Computed values

HISS run on V_O + 2 N (replacing 2 O beside the vacancy) near the a-InGaZnO4/a-SiO2 interface (model no. 2), 0.5 Å into the amorphous InGaZnO4 from interface 2 (remark: one site in one model; shallow levels aren't counted; involves a charge at which two N have bonded as N2 or its anion; the defect moves or rebonds away from this site; a nearby site is lower; a lower state of another sort isn't counted; includes a wider rearrangement of the stack) finished: stable defect charge at E_F − E_V = 0, with E_V that of a-InGaZnO4 = 6 e
r2SCAN meta-GGA run on Mg on Ga's site near the interface of amorphous Al2O3 on amorphous InGaZnO4, 0.2 Å into the amorphous InGaZnO4 from interface 2, at a site bonded to 5 O (remark: one site in one model; shallow levels aren't counted) finished: stable defect charge at E_F − E_V = 0, with E_V that of a-InGaZnO4 = 1 e, stable defect charge for the Fermi level at the bottom of the conduction band of amorphous InGaZnO4 = -1 e
r2SCAN meta-GGA run on interstitial O atom in the vicinity of the a-HfO2/a-InGaZnO4 interface, 3.8 Å into the amorphous HfO2 from interface 1, bonded to 3 Hf at charge +2, bonded to 1 Ga + 2 Hf + 1 In at charge -2 (remark: one site in one model; shallow levels aren't counted; a charge that is stable in HSE06 wasn't tried in r2SCAN; the defect moves or rebonds away from this site; its depth differs with its charge) finished: stable defect charge at E_F − E_V = 0, with E_V that of a-InGaZnO4 = 0.00 e, stable defect charge for the Fermi level at the bottom of the conduction band of amorphous InGaZnO4 = -2 e